formula, space group, system, theory, calculated minimum direct band gap [eV], experimental value
cubic strontium titanium trioxide, "Pm3̄m, No. 221", under an applied pressure of 10 GPa, rSCAN, 2.662, "SrTiO3 (cubic perovskite, Pm-3m) at ambient pressure: smallest direct gap = 3.75 eV (Γ-Γ)"
Sr₂CaTeO₆, "C2/m, No. 12", -, PBE0@PBE, 6.121, -